First-principles data

unmodified (-111) face of monoclinic-phase HfO2, ligand transfer O* + MoF6 → O-MoF5* + F*, which hands F to a top Hf atom (originally bonded to 6 O), periodic surface cell, 1.31 nm² in area | r²SCAN+rVV10 | new F–Hf bond length in the product 1.91 Å | new Mo–O bond length in the product 1.74 Å